Calculated properties

Formula & Case & Theory & Remark & Fermi contact term for ¹¹⁵In [MHz] & Smallest-magnitude principal value of the ¹¹⁵In hyperfine tensor [MHz] & Second-strongest principal hyperfine coupling to the indium-115 nucleus [MHz] & ¹¹⁵In hyperfine coupling tensor principal component (largest in magnitude) [MHz] \\
\hline
InGaZnO$_4$ quenched into the amorphous state at 3 K ps⁻¹ & In atom (neighbours O at 2.09, 2.20, 2.25, 2.28 and 2.28 Å; nearest metal Ga at 3.07 Å; 2.06 Å from the defect) with the most spin in its sphere at an O vacancy (charge +1; the missing O was bonded to 3 In and 1 Zn; nearest metals In at 2.1 Å, Zn at 2.2 Å, In at 2.6 Å, In at 3.1 Å and In at 3.3 Å) & r2SCAN & not checked against measurements; a learned potential made the glass; it may ionize in a larger cell; this method's Ga and In couplings were 30 to 70% too small in two measured radicals; the isotropic part lacks core polarization; this form is never the stable one in HSE06 & 2586 & 2550 & 2551 & 2658 \\